First-principles data

[GGA-PBEsol] Ta2IrAl3 [P63/mmc], at 4 GPa: mean density of states in a window of roughly ±0.4 eV centred on EF = 0.512 states/eV per atom
[r²SCAN] Ta₃WB₄ [Cm, #8], Cm atomic arrangement: mean density of states in a window of roughly ±0.4 eV centred on EF = 0.264 states/eV per atom
[AM05] TiRuSi [Pnma, #62] (remark: doubtful: the average over energy may be far from the value at the Fermi level itself, and can even change the other way): mean density of states in a window of roughly ±0.4 eV centred on EF = 0.586 states/eV per atom
[WC] Hf₃NbC₂Si₂ [P6̄m2, #187]: mean density of states in a window of roughly ±0.4 eV centred on EF = 0.391 states/eV per atom
[LDA] CrAg5 [Cmmm], spins parallel: mean density of states in a window of roughly ±0.4 eV centred on EF = 0.427 states/eV per atom, spin polarization P close to the Fermi level = 3.75 %, largest single-site spin moment (m_max) = 3.634 Bohr magnetons
[r²SCAN] BaLa₅O₈ [I4̄, #82]: mean density of states in a window of roughly ±0.4 eV centred on EF = 0.465 states/eV per atom
[HSE] VPdPt [Fddd, #70]: mean density of states in a window of roughly ±0.4 eV centred on EF = 0.569 states/eV per atom
[r²SCAN+D3(BJ)] HfZr2S2Te3Se [P1], Cm order with 44% unlike pairs: mean density of states in a window of roughly ±0.4 eV centred on EF = 0.183 states/eV per atom
[GGA-PBEsol] MnMoCo6Ga4 [I4/mmm]: mean density of states in a window of roughly ±0.4 eV centred on EF = 0.718 states/eV per atom, spin polarization P close to the Fermi level = 16.84 %, largest single-site spin moment (m_max) = 2.968 Bohr magnetons
[r²SCAN] HfSnS₂Te₂ [Imma, #74], under biaxial strain of +1.2% in the (001) plane: mean density of states in a window of roughly ±0.4 eV centred on EF = 0.262 states/eV per atom, strain energy per atom = 1.146 meV atom⁻¹, average in-plane stress (σxx + σyy)/2 (tensile > 0) = 0.574 GPa
[HSE] SrCaPtCuAl₄ [P1, #1]: mean density of states in a window of roughly ±0.4 eV centred on EF = 0.354 states/eV per atom
[LDA] ZrSn₃Se₆Te₂ [P3m1, #156]: mean density of states in a window of roughly ±0.4 eV centred on EF = 0.255 states/eV per atom